DFT results

| Crystal | Symmetry | Method | Remark | Result |
|---|---|---|---|---|
| Nb2O5(100)–Pt(111) interface | - | r2SCAN+rVV10 | this method failed a lab check: a work of adhesion's change between two substrates | ideal work of separation (W_sep) 0.870 J/m2; adhesion work (no more than twice the surface energy of the metal) 0.874 J/m2; angle of contact 126 deg |
| cubic antiperovskite Ca3PN(110) on a tetragonal CuInSe2(110) substrate | - | r2SCAN+rVV10 with HSE06 band edges | - | hole barrier from Ca3PN into CuInSe2 0.394 eV; electron barrier from CuInSe2 into Ca3PN 1.27 eV |
| Im-3m Nb(100) on Pm-3m YPd3(100), fit 3 | - | r2SCAN+rVV10 | - | separation work 4.49 J/m2; shortest interatomic distance across the interface 2.53 Å; contact potential across the interface -0.915 eV |
| orthorhombic Na2PtO2(011) on a rhombohedral RbErO2(0001) substrate | - | r2SCAN+rVV10 with HSE06 band edges | 4f levels left out | hole barrier from Na2PtO2 into RbErO2 -0.782 eV; electron barrier from RbErO2 into Na2PtO2 -2.68 eV |
| monoclinic Nb2O5(100)/hexagonal MoSe2(0001) | - | r2SCAN+rVV10 | - | separation work 0.405 J/m2; shortest interatomic distance across the interface 3.03 Å; interface dipole Δ 0.288 eV |
| tetragonal V5Si3(110)/tetragonal AlInP2(100) [zincblende (110)] | - | r2SCAN+rVV10 | this method failed a lab check: work of separation | separation work 2.71 J/m2 |
| P-62m CaAgP(0001) on P-3m1 CaZn2P2(0001), fit 2 | - | r2SCAN+rVV10 with HSE06 band edges | - | hole barrier from CaAgP into CaZn2P2 1.55 eV; electron barrier from CaZn2P2 into CaAgP 0.191 eV |
| rock-salt MgO(100)/tetragonal AgIn5Se8(001) | - | r2SCAN+rVV10 | - | separation work 0.430 J/m2; shortest interatomic distance across the interface 2.38 Å; interface dipole Δ -0.321 eV |
| TiO2(110) (P4_2/mnm)/rhombohedral CuInO2(01-12) | - | r2SCAN+rVV10 | - | shortest interatomic distance across the interface 2.02 Å |
| junction between Hg0.4375Zn0.5625Se0.875Te0.125 and InP on InP(110) | - | HSE06+SOC | this method failed a lab check: barrier for electrons | electron barrier from Hg0.4375Zn0.5625Se0.875Te0.125 into InP 0.449 eV |
| cubic InSb(111)A on a trigonal CaMg2N2(0001) substrate | - | r2SCAN+rVV10 with HSE06 band edges | - | hole barrier from InSb into CaMg2N2 0.877 eV; electron barrier from CaMg2N2 into InSb -2.34 eV |
| TiO2-terminated SrTiO3(001)–TiN(001) interface | - | r2SCAN+rVV10 | - | interlayer distance at the interface 1.91 Å |
| Al2O3 with a Mg3Ba metal gate | - | r2SCAN with HSE06 band edges | a learned potential made the glass; doubtful | hole barrier height 5.06 eV |
| In0.3125Ga0.6875Sb/In0.1875Al0.625Ga0.1875Sb on InAs0.375Sb0.625(001) | - | HSE06+SOC | a layer has next to no gap | electron barrier from In0.3125Ga0.6875Sb into In0.1875Al0.625Ga0.1875Sb 0.678 eV; hole barrier from In0.3125Ga0.6875Sb into In0.1875Al0.625Ga0.1875Sb 0.277 eV; calculated E_g(In0.3125Ga0.6875Sb) 0.0412 eV; calculated E_g(In0.1875Al0.625Ga0.1875Sb) 0.997 eV |
| Zr10Ga3Sb3 | P-62m | r²SCAN | - | cell volume per atom 21.4 Å³ per atom |
| Sc2O3(110)–V(110) interface | - | r2SCAN+rVV10 | this method failed a lab check: a work of adhesion's change between two substrates | ideal work of separation (W_sep) 2.00 J/m2; adhesion work (no more than twice the surface energy of the metal) 2.00 J/m2; angle of contact 108 deg |